Calculated properties

r2SCAN meta-GGA predicts that SrNi2Si2N (space group No. 139) has a spectral width of the indefinite-permittivity range of 0.00 eV and an average interband dielectric loss factor ε″ over the 800–2500 nm band of 26.

r²SCAN+rVV10 gives IrPdSb6 (space group No. 12) a DOS at the Fermi level (SOC included) of 0.42 per eV per atom.

r2SCAN meta-GGA predicts that Ti8Mo2Ir (space group No. 12) has a CIELAB lightness of 79, a CIELAB a* of 0.00, a CIE 1976 b* coordinate of 2 and a metric chroma C*ab of 2.

r²SCAN shifted to the HSE06 gap predicts that Ag3Sc(PO4)2 (space group No. 12) has a direct absorption edge (α = 1 μm⁻¹) of 4.05 eV, a calculated optical absorption onset relative to Eg of 0.73 eV, a direct absorption edge (α = 10 μm⁻¹) of 5.25 eV, a linear absorption coefficient (direct transitions, 589 nm) of 0.00 per μm and an ideal solar cell efficiency for a 0.5 μm thick absorber with direct absorption only of 0.3 %.

HSE06 hybrid DFT predicts that Na3Sr2YbBiAs2 (space group No. 38) has a calculated band gap of 0.9 eV.

r2SCAN meta-GGA gives Sr6V9O2S22 (space group No. 2) a first-neighbor distance r(V–O) of 1.70 angstrom, a nearest-neighbour S–S distance of 2.11 angstrom, a first-neighbor distance r(V–S) of 2.15 angstrom and a first-neighbor distance r(Sr–O) of 2.65 angstrom.

r²SCAN+rVV10 gives Sb2S3 (space group No. 11) a ρ of 4.48 g/cm³. Measurements on Sb2S3 (stibnite, Pnma) find a density of 4.63 g/cm³ (calculated from X-ray cell).

r²SCAN+U predicts that Li2MnF5 (space group No. 15) has a maximum integrated spin magnetization within an atomic sphere of 3.29 Bohr magnetons and a total energy of the lowest non-AM ordering minus that of the lowest AM ordering of -0.4 meV per magnetic atom.

r2SCAN meta-GGA gives La2Au17 (space group No. 166) an avg. Bader charge (La) of 1.84 e and an avg. Bader charge (Au) of -0.22 e.

r2SCAN meta-GGA gives La3PtGe3 (space group No. 12) a number of 5d electrons per lanthanum atom in filled states of 2.1, a mean energy of the filled lanthanum 5d states measured from the Fermi level of -2.26 eV, a number of 4f electrons per lanthanum atom in filled states of 0.2, a mean energy of the filled lanthanum 4f states measured from the Fermi level of -1.79 eV, a number of 5d electrons per platinum atom in filled states of 8.9 and a mean energy of the filled platinum 5d states measured from the Fermi level of -3.55 eV.

r2SCAN meta-GGA gives TiVCr (space group No. 63) a mean Ti Bader volume of 11.5 Å3, a mean V Bader volume of 13.9 Å3 and a mean Cr Bader volume of 17.4 Å3.

r2SCAN meta-GGA predicts that Zn5Ga7 (space group C2/m) has an interband imaginary permittivity ε″ at 0.5 eV of 180, an interband imaginary permittivity ε″ at 0.75 eV of 128, an interband imaginary permittivity ε″ at 1 eV of 91, an interband imaginary permittivity ε″ at 1.25 eV of 61, an interband imaginary permittivity ε″ at 1.5 eV of 46 and an interband imaginary permittivity ε″ at 2 eV of 30.